First-principles data

Crystal  Space group  System  Theory  Theoretical bandgap energy [eV]
tetragonal CaZnSi2N4  I-4  -  B3PW91  4.47
CaVNiSb2  F222  -  PBEsol+DMFT  0.00
orthorhombic Sc4GaAs5  Imm2  on the lattice of In4GaAs5  DFT-HSE06  2.01
monoclinic Pb3S2Se  C2/c  -2.4% biaxial strain in the (001) plane, other dimensions held  WC  0.00